DFT results

compound; space group; case; theory; result
InYCl2; R3m; -; PBE+D3(BJ); "near-Fermi-level density of states (DOS, window half-width ≈ 0.2 eV) 1.034 states/eV per atom; avg. Fermi velocity vF 1.666 10⁵ m/s"
RhTe2(001) surface; Pa-3; 9.6 Å thick film; DFT-PBEsol; surface energy σ 0.59 J m-2
Fe3Si; Fm-3m; (110) surface, 5.9 Å film; DFT (LDA); "near-Fermi-level density of states (DOS, window half-width ≈ 0.2 eV) 1.028 states/eV per atom; spin polarisation in the vicinity of the Fermi level -26.75 %; highest spin moment of any atom 2.461 μB"
AlGa5PAs5; Pm; neutral As_Ga (site 5 of 5), calculated in a cell of 24 atoms; PBE+D3(BJ); highest spin moment of any atom 0.000 μB